DFT results

monoclinic hafnium dioxide (P2<sub>1</sub>/c), O vacancy (V<sub>O</sub>), on the O site with 4 Hf neighbours at a mean 2.20 Å, net spin 1 μB at charge -1 and 2 μB at charge -2 by HISS (remark: the spin is unsure) → mass-weighted displacement ΔQ between the charge states (-1/-2) 2.34 amu^½ Å, largest displacement of an atom between the charge states (-1/-2) 0.17 Å
Gd-substituted m-phase Hf<sub>0.25</sub>Zr<sub>0.75</sub>O<sub>2</sub> (P21/c) with a Gd cation fraction of 12.5% and a compensating O-vacancy fraction of 3.12%, stress-free, one quasi-random Zr21Hf7Gd4O62 cell by DFT-r2SCAN → mean static permittivity (at fixed strain) 19.5, lowest principal static permittivity (at fixed strain) 16.7, middle principal static permittivity (at fixed strain) 20.0, highest principal static permittivity (at fixed strain) 21.6
aluminum and niobium co-doped Hf<sub>0.5</sub>Zr<sub>0.5</sub>O<sub>2</sub>, monoclinic P21/c polymorph, 12.5% and 12.5% of cation sites respectively, stress-free, one quasi-random Hf12Zr12Al4Nb4O64 cell by r2SCAN+rVV10 (remark: not checked against measurements) → Hill bulk modulus 200 GPa, Hill shear modulus 87 GPa
InGaZnO<sub>4</sub> in the amorphous state, Zn atom (bonded to 4 O; 3.64 Å from the defect) at an O vacancy holding two H (charge 0; as two H on metals; the missing O was bonded to 2 In, 1 Ga and 1 Zn; nearest metals Ga at 2.1 Å, In at 2.2 Å, Zn at 2.3 Å, In at 2.5 Å and Zn at 3.2 Å) by HSE06 on r2SCAN geometries (remark: such values missed their lab check; a learned potential made the glass) → quadrupole coupling C_Q of ⁶⁷Zn -22.4 MHz
amorphous MgSiO3, reaction Si-O + H2O → Si-OH + H-O of one molecule with one Si-O bond, at one 1.55 Å bond picked for a low transition state, with the attacked Si bonded to 4 O, and the leaving O to 1 Si and 1 Mg at an angle of 151° to the bond by r2SCAN on r2SCAN+rVV10 geometries (remark: the same calculation in r2SCAN+rVV10 missed its lab check on reaction energies; a learned potential made the glass; other bonds change too; the search is unsure in glasses with a metal; the attacked bond doesn't fully break) → reaction energy (from the free gas and the empty glass, negative if favourable) -0.15 eV
amorphous In-Ga-Zn oxide (In:Ga:Zn = 3:2:1), O atom (bonded to 2 Ga and 1 Zn; 3.10 Å from the defect) at an O vacancy (charge +2; the missing O was bonded to 3 In and 1 Ga; nearest metals Ga at 2.1 Å, In at 2.3 Å, In at 2.4 Å, In at 2.8 Å and Zn at 2.9 Å) by HSE06 on r2SCAN geometries (remark: such values missed their lab check; a learned potential made the glass; includes a lasting rearrangement of the glass) → quadrupole coupling C_Q of ¹⁷O -3.81 MHz
amorphous In-Ga-Zn oxide (In:Ga:Zn = 1:3:6), In atom (neighbours O at 2.03, 2.13, 2.23 and 2.26 Å; nearest metal Zn at 2.82 Å; 2.15 Å from the defect) with the most spin in its sphere at an O vacancy (charge +1; the missing O was bonded to 1 In, 1 Ga and 1 Zn; nearest metals In at 2.1 Å, Ga at 2.2 Å, Zn at 2.4 Å, Zn at 3.2 Å and Ga at 3.2 Å) by LAK on r2SCAN geometries (remark: not checked against measurements; a learned potential made the glass; it may ionize in a larger cell; the isotropic part lacks core polarization; this form is never the stable one in HSE06) → isotropic ¹¹⁵In hyperfine coupling 4657 MHz, principal ¹¹⁵In hyperfine value (smallest in size) 4565 MHz, principal ¹¹⁵In hyperfine value (middle in size) 4567 MHz, principal ¹¹⁵In hyperfine value (largest in size) 4840 MHz
a-In–Ga–Zn–O with cation ratio In:Ga:Zn = 5:1:6, O atom (neighbours Ga at 1.91 Å (which has 5 O), Zn at 1.94 Å (4 O), In at 2.08 Å (5 O)), defect-free, quenched sample 2, 1 eV broadening, energy scale calibrated to ZnO's measured peak by LAK with a full core hole on r2SCAN geometries (remark: such values missed their lab check; a learned potential made the glass) → onset of the O K-edge absorption (where the cross-section reaches 0.25 Mb) 531.11 eV, centroid of the O K-edge absorption (over 528 to 548 eV) 538.52 eV, peak energy of the O K-edge absorption (1st of 3 peaks) 534.3 eV, peak energy of the O K-edge absorption (2nd of 3 peaks) 538.9 eV, peak energy of the O K-edge absorption (3rd of 3 peaks) 546.4 eV
zinc-blende GaAs (F-43m), interstitial Mg, charge +2, no free-carrier scattering by r2SCAN + T-matrix and Boltzmann transport (remark: this method missed its lab check on dopants that give free carriers; the defect's scattering is probably a little low) → lattice thermal conductivity at 300 K (1e17 defects/cm³) 42.5 W/(m K), lattice thermal conductivity at 300 K (1e18 defects/cm³) 42.3 W/(m K), lattice thermal conductivity at 300 K (1e19 defects/cm³) 40.3 W/(m K), lattice thermal conductivity at 300 K (1e20 defects/cm³) 30.1 W/(m K), lattice thermal conductivity at 300 K (1e21 defects/cm³) 15.6 W/(m K)
an O vacancy near the interface of amorphous HfO2 on amorphous In3GaZn2O8, 4.0 Å into the amorphous In3GaZn2O8 from interface 1, at a site bonded to 3 In + 1 Zn by TASK (remark: one site in one model; shallow levels aren't counted; the defect moves or rebonds away from this site; a lower structure may be missing) → stable charge with the Fermi level at the VBM of amorphous In3GaZn2O8 2 e, stable charge with the Fermi level at the CBM of amorphous In3GaZn2O8 0.00 e
Ti at the Σ11 (113)[1-10] symmetric tilt grain boundary in fcc Rh, one solute atom per 0.84 nm² by DFT-r2SCAN (remark: only its sign was checked against measurements) → Rice-Wang change in the work of separation per solute atom (negative if embrittling) (solute left where the cleavage finds it) 0.08 eV, change in the work of separation per area (solute left where the cleavage finds it) 0.02 J/m²
fluorite cerium(IV) oxide, C atom occupying a Ce lattice site (C<sub>Ce</sub>), with the pure elements as reservoirs by DFT-HSE06 (remark: a hybrid suits this metal reservoir poorly; not checked against measurements) → formation energy with Fermi level in mid gap 9.53 eV, most stable charge with Fermi level in mid gap 0.00 e, formation energy with Fermi level at valence band top (charge +4) 4.51 eV, formation energy with Fermi level at valence band top (charge 0) 9.53 eV